Computed values

With DFT (LDA), we obtain for Zn5S2Se2Te (R3m) (+3% biaxial strain in the (10-10) plane) a V/N of 22.3 Å3/atom.

With DFT (PBEsol), we obtain for HfRh2Al (Fm-3m) a lowest zone-centre optic mode frequency (negative when imaginary) of 155.9 1/cm.

Calculations on tetragonal Cr5MoSi2 (P-4m2, no. 115) with hybrid DFT (HSE06) yield a calculated energy gap of 0.00 eV.

Calculations on monoclinic ordered SnS0.4Te0.6 (Cm, no. 8) with hybrid DFT (HSE06) yield a calculated Eg (direct) of 0.359 eV and a hole eff. mass (directional harmonic avg.) of 0.087 m0.

With hybrid DFT (HSE06), we obtain for monoclinic Cu2CdSnSeTe3 (Cm, no. 8) a lowest zone-centre optic mode frequency (negative when imaginary) of 45.39 1/cm.

With optB88-vdW, we obtain for Al2SnSi3O11 (P1) (remark: doubtful: it includes the strain energy of another functional's geometry) a mixing energy relative to Al2Si4O11 and Al2Sn4O11 in the P-1 structure of 61.14 meV/atom.

Calculations on trigonal magnesium orthosilicate (Mg2SiO4) (P-3m1, no. 164) (ε_biax = +1% in the (0001) plane) with PET-OMat-S (machine-learned potential) yield an energy relative to the unstrained structure of 1.424 meV/atom and an average in-plane normal stress (+ tensile, − compressive) of 2.070 GPa.

With r2SCAN+rVV10, we obtain for NiHgF6 (R-3) a V/N of 12.1 Å3/atom.